Computed values

Crystal  Space group  Theory  Result
C6H8CuIN2  P21/c  r2SCAN+rVV10  nearest-neighbour H–C distance 1.09 Å; nearest-neighbour N–C distance 1.34 Å; nearest-neighbour N–Cu distance 2.01 Å; nearest-neighbour Cu–I distance 2.60 Å
Sr8CuW3O18  P-1  r2SCAN+U  nearest-neighbour W–O distance 1.86 Å; nearest-neighbour Cu–O distance 1.96 Å; nearest-neighbour Sr–O distance 2.39 Å
GaZn2BaGe  I4mm, tetragonal  r²SCAN  partial DOS of Ba 5d states at E_F per eV and Ba atom 0.40; partial DOS of Zn 3d states at E_F per eV and Zn atom 0.013; partial DOS of Ga 4s states at E_F per eV and Ga atom 0.027; partial DOS of Ga 4p states at E_F per eV and Ga atom 0.52; partial DOS of Ge 4s states at E_F per eV and Ge atom 0.025; partial DOS of Ge 4p states at E_F per eV and Ge atom 0.39
VU2Ba3S9  P-3m1, trigonal  r2SCAN+rVV10  energy separation to the next valence band of the same spin 0.00 eV